Simulation summary

Formula & Case & Method & Remark & Electrostatic potential offset of the upper vacuum from the lower vacuum at path coordinate s = 0.28 Å [V] & Electrostatic potential offset of the upper vacuum from the lower vacuum at path coordinate s = 0.65 Å [V] & Electrostatic potential offset of the upper vacuum from the lower vacuum at path coordinate s = 1.02 Å [V] & Electrostatic potential offset of the upper vacuum from the lower vacuum at path coordinate s = 1.45 Å [V] & Electrostatic potential offset of the upper vacuum from the lower vacuum at path coordinate s = 1.69 Å [V] & Electrostatic potential offset of the upper vacuum from the lower vacuum at path coordinate s = 1.95 Å [V] \\
\hline
CuInP₂S₆-type monolayer CuInP₂S₆ & at +1% biaxial strain, uniform polarization reversal at fixed lattice, starting with the dipole pointing up, s is the path length over all atoms & r²SCAN+rVV10 & not checked against measurements & 0.43 & 0.34 & 0.21 & 0.08 & 0.02 & 0.00 \\